DFT results

Calculations on the reaction Ir(MeCp)(cod)(g) + 127/8 O2(g) → Ir(s) + 14 CO2(g) + 23/4 H2(g) + 15/4 H2O(g) (cod: 1,5-cyclooctadiene) with optB88-vdW//rev-vdW-DF2 (remark: this method missed its lab check, putting depositions too far uphill) yield an electronic reaction energy of -64.30 eV, a reaction free energy with each gas at 1 bar (200 °C) of -68.80 eV, a reaction free energy with each gas at 1 bar (300 °C) of -69.61 eV and a reaction free energy with each gas at 1 bar (400 °C) of -70.43 eV. Calculations on the reaction RuCl4(g) + 2 CH3OH(g) → Ru(s) + 2 HCHO(g) + 4 HCl(g) with optB88-vdW//rev-vdW-DF2 (remark: this method missed its lab check, putting depositions too far uphill) yield an electronic reaction energy of 0.59 eV, a reaction free energy with each gas at 1 bar (200 °C) of -1.73 eV, a reaction free energy with each gas at 1 bar (300 °C) of -2.11 eV and a reaction free energy with each gas at 1 bar (400 °C) of -2.49 eV. Calculations on the reaction NbCp(CO)4(g) + 16/3 SiH2Cl2(g) → NbSi2(s) + 10/3 SiHCl3(g) + 5/3 CH3CCH(g) + 4 CO(g) + 5/2 H2(g) + 2/3 HCl(g) with r²SCAN+rVV10//rev-vdW-DF2 (remark: this method missed its lab check, putting depositions too far uphill) yield an electronic reaction energy of 4.76 eV, a reaction free energy with each gas at 1 bar (200 °C) of 0.74 eV, a reaction free energy with each gas at 1 bar (300 °C) of -0.03 eV and a reaction free energy with each gas at 1 bar (400 °C) of -0.80 eV. With r²SCAN+rVV10//rev-vdW-DF2, we obtain for the reaction Rh(Me-amd)(CO)2(g) + 5/2 O3(g) → Rh(s) + 2 HCN(g) + 3 CO(g) + 5/2 O2(g) + CH4(g) + 3/2 H2O(g) (Me-amd: N,N'-dimethylacetamidinate) (remark: this method missed its lab check, putting depositions too far uphill) an electronic reaction energy of -4.72 eV, a reaction free energy with each gas at 1 bar (200 °C) of -9.64 eV, a reaction free energy with each gas at 1 bar (300 °C) of -10.59 eV and a reaction free energy with each gas at 1 bar (400 °C) of -11.52 eV. Calculations on the reaction 3 Ir(CH2CHCH2)3(g) + 5/2 Si2H6(g) → Ir3Si5(s) + 9 CH3CHCH2(g) + 3 H2(g) with RPBE//rev-vdW-DF2 (remark: this method missed its lab check, putting depositions too far uphill) yield an electronic reaction energy of -13.05 eV, a reaction free energy with each gas at 1 bar (200 °C) of -17.50 eV, a reaction free energy with each gas at 1 bar (300 °C) of -18.49 eV and a reaction free energy with each gas at 1 bar (400 °C) of -19.47 eV. With rev-vdW-DF2, we obtain for the reaction Mo((CH3)3CN)2Cl2(g) → Mo(s) + 2 CH3C(CH2)CH3(g) + Cl2(g) + H2(g) + N2(g) (remark: this method missed its lab check, putting depositions too far uphill) an electronic reaction energy of 4.66 eV, a reaction free energy with each gas at 1 bar (200 °C) of 1.44 eV, a reaction free energy with each gas at 1 bar (300 °C) of 0.86 eV and a reaction free energy with each gas at 1 bar (400 °C) of 0.29 eV. With rev-vdW-DF2, we obtain for the net reaction W(CO)6(g) + Si2H6(g) = WSi2(s) + 6CO(g) + 3H2(g) (remark: this method missed its lab check, putting depositions too far uphill) an electronic reaction energy of 3.50 eV, a reaction free energy with each gas at 1 bar (200 °C) of -1.22 eV, a reaction free energy with each gas at 1 bar (300 °C) of -2.11 eV and a reaction free energy with each gas at 1 bar (400 °C) of -2.99 eV. Calculations on the reaction CoCp2(g) + 47/14 Al(CH3)3(g) → CoAl(s) + 33/14 Al(CH3)2Cp(g) + 25/7 CH4(g) with rev-vdW-DF2 (remark: this method missed its lab check, putting depositions too far uphill) yield an electronic reaction energy of -3.74 eV, a reaction free energy with each gas at 1 bar (200 °C) of -3.91 eV, a reaction free energy with each gas at 1 bar (300 °C) of -3.97 eV and a reaction free energy with each gas at 1 bar (400 °C) of -4.02 eV.